- ScInAlN3 [P3m1, no. 156]: GGA-PBE elastic constant C13 84.89 GPa, elastic constant C33 416.2 GPa, elastic constant C44 102.5 GPa, Poisson's ratio (Hill average) 0.253, longitudinal speed of sound in a polycrystal 7.814 km/s, transverse speed of sound in a polycrystal 4.496 km/s
- MgZn2Te3 [P3m1, no. 156]: GGA-PBEsol elastic constant C13 27.93 GPa, elastic constant C33 81.97 GPa, elastic constant C44 14.68 GPa, Poisson's ratio (Hill average) 0.321, longitudinal speed of sound in a polycrystal 3.713 km/s, transverse speed of sound in a polycrystal 1.907 km/s